Calculated properties

## MgScInAl (Pmmm)
DFT-HSE06 results
bulk modulus B0: 69 GPa

## MgBe2As2 (#164)
PET-OMAD-S (machine-learned potential) results
bulk modulus B0: 78 GPa

## ZrW2O8 (#164)
PET-OMat-S+D3(BJ) (machine-learned potential) results
remark: doubtful: the cell is unstable against strain in DFT
bulk modulus B0: 38 GPa
experiment: ZrW2O8 (cubic, P213): bulk modulus = 72.5 GPa

## Sc3InAl2N6 (P3m1)
PET-OMAD-S (machine-learned potential) results
bulk modulus B0: 214 GPa

## HfAgCuIn (F-43m)
PET-MAD-S 1.6 (machine-learned potential) results
bulk modulus B0: 114 GPa

## AgTaW2Mo4 (#123)
EAM (force field) results
bulk modulus B0: 243 GPa

## Sb4Se4BrCl3 (#156)
rVV10 results
bulk modulus B0: 28 GPa

## Ni4MnGe3 (#229)
DFT-HSE06 results
remark: not the ground state
bulk modulus B0: 164 GPa

## ZnCd4SSeTe3 (#8)
MACE-MPA-0 (machine-learned potential) results
bulk modulus B0: 39 GPa

## TiRhPdAg (#47)
DFT-HSE06 results
bulk modulus B0: 188 GPa

## BeCuP (P63mc)
SevenNet-l3i5 (machine-learned potential) results
bulk modulus B0: 86 GPa

## Ag3InAl2Se6 (I-4)
MACE-MPA-0 (machine-learned potential) results
bulk modulus B0: 47 GPa

## hcp Ru (P63/mmc)
DFT-PBEsol results
bulk modulus B0: 349 GPa
experiment: bulk modulus = 320.8 GPa (298 K, isothermal)

## Mo2Al3 (#12)
DFT-HSE06 results
bulk modulus B0: 171 GPa

## TiW4 (#166)
DFT-HSE06 results
bulk modulus B0: 279 GPa

## VCoSi (#216)
AM05 results
bulk modulus B0: 209 GPa

## ordered PbSe0.5S1.5 (#42)
PET-MAD-S 1.6 (machine-learned potential) results
bulk modulus B0: 50 GPa

## ZrCuPdAl (F-43m)
PET-MAD-S 1.6 (machine-learned potential) results
bulk modulus B0: 142 GPa

## CaF2-type PtAl2
DFT-r2SCAN results
bulk modulus B0: 144 GPa

## Cd4ZnSTe4 (R3m)
PET-MAD-S 1.6 (machine-learned potential) results
bulk modulus B0: 42 GPa

## YNbO4 (#13)
HSEsol+SOC results
bulk modulus B0: 171 GPa

## Li2AgAuTiS4 (#23)
DFT-PBEsol results
bulk modulus B0: 36 GPa

## Rb2MnCl5Br (#107)
SevenNet-l3i5 (machine-learned potential) results
bulk modulus B0: 11 GPa

## PbCd5S6 (#146)
DFT-PBEsol results
bulk modulus B0: 51 GPa

## NiTaF6 (#225)
PET-OMat-S (machine-learned potential) results
remark: doubtful: the cell is unstable against strain in DFT
bulk modulus B0: 42 GPa

## Sc5In (#189)
PET-OMat-S (machine-learned potential) results
bulk modulus B0: 56 GPa

## NiAuIn4 (#123)
DFT-r2SCAN results
bulk modulus B0: 84 GPa

## MgGa2Se4 (#121)
PET-OMat-S (machine-learned potential) results
bulk modulus B0: 35 GPa

## Cs2PtH4 (I4/mmm)
DFT-PBEsol results
bulk modulus B0: 14 GPa

## Ni2AgSn (#194)
PET-OMat-S (machine-learned potential) results
bulk modulus B0: 118 GPa

## ScRh2Ni (#123)
DFT-PBEsol results
bulk modulus B0: 196 GPa

## Li3HfZr2Se6 (P-31m)
PET-OMAD-S (machine-learned potential) results
bulk modulus B0: 53 GPa